First-principles data

crystal; symmetry; theory; remark; mixing enthalpy with respect to Pm-3m SrSiO3 and Pm-3m SrSiS3 [meV atom⁻¹]
SrSiSO2; P4/mmm, #123; SevenNet-l3i5 (machine-learned potential); doubtful: the cell and its end members may not have kept one structure; 334.2